Simulation summary

Compound; System; Method; Remark; Result
fluorinated monoclinic HfO2(001), with 7.6 bridging F per nm², then modified (O replaced by 2 F: 5.7 per nm²); recoil ejection of HfF from the surface, kick along the outward normal to the group HfF as a whole, which has 2 Hf-O and 5 Hf-F bonds to the surface and whose Hf lies 1.61 Å below the highest atom, 1.06 nm² cell at 0 K; PBEsol on r2SCAN geometries; not checked against measurements; energy cost of removing a neutral HfF group with both fragment and surface held rigid 20.55 eV
amorphous SiO2 with 4.1 OH/nm²; band of the O-H stretch of hydrogen-bonded OH bonded to Mo and Si (one mode per cell) at the reacting site before the step O-H* + O-MoOCl3* → (O)2MoOCl2* + HCl (earlier: MoOCl4 binds at O-H and loses Cl as HCl), in-plane cell area of 1.5 nm²; DFT (PBEsol); one small patch, and a learned potential made the glass; mean bond distance of the stretching bonds 0.994 Å